{"compound": "AlH2(Me-amd)* on Al–Sc-terminated Al3Sc(111)", "system": "Me-amd: N,N'-dimethylacetamidinate", "method": "optB88-vdW//rev-vdW-DF2", "remark": "the same calculation in rev-vdW-DF2 missed its lab check on binding energies; some starts fell apart, so it may be short-lived", "free energy of adsorption with harmonic vibrational contributions at 200 °C and 10 Pa [eV]": 0.13, "free energy of adsorption with harmonic vibrational contributions at 300 °C and 10 Pa [eV]": 0.48, "free energy of adsorption with harmonic vibrational contributions at 400 °C and 10 Pa [eV]": 0.82}
{"compound": "the reaction OSiO* → SiO* + O* on Si-terminated C54-TiSi2(111)", "method": "harmonic transition-state theory on optB88-vdW//rev-vdW-DF2", "remark": "the same calculation in rev-vdW-DF2 missed its lab check on barriers; the surface itself rearranges", "log10(k1/s⁻¹), forward step, T = 200 °C": 8.0, "log10(k1/s⁻¹), forward step, T = 300 °C": 8.8, "log10(k1/s⁻¹), forward step, T = 400 °C": 9.4}
{"compound": "gaseous AsHF2", "system": "name: difluoroarsine", "method": "ωB97M-V//ωB97X-D3(BJ)", "arsenic 4p content of the orbital vacated by vertical electron removal [%]": 40, "fluorine 2p content of the orbital vacated by vertical electron removal [%]": 24, "hydrogen 1s content of the orbital vacated by vertical electron removal [%]": 17, "arsenic 4s content of the orbital vacated by vertical electron removal [%]": 16, "RMS radius of the vertically ionized orbital [Å]": 1.6}
{"compound": "perovskite-type BaTiO3", "system": "+2% biaxial strain in the (110) film plane, Cm symmetry, axes of the pseudocubic cell with a ≤ b", "method": "r2SCAN+rVV10", "remark": "not checked against measurements", "a [Å]": 4.028, "lattice constant b [Å]": 4.028, "lattice parameter c [Å]": 4.086, "V_cell/Z [Å3]": 66.26, "mean interoctahedral B–X–B bond angle [deg]": 170.4, "maximum absolute deviation of the lattice angles α, β, γ from 90° [deg]": 1.7}